When MgGeN2 [P21/c] (+2% biaxial strain in the (010) plane, other dimensions held) is calculated with PET-OMAD-S (machine-learned potential), the energy relative to the unstrained cell is 9.030 meV/atom and the mean in-plane stress, positive in tension is 5.654 GPa.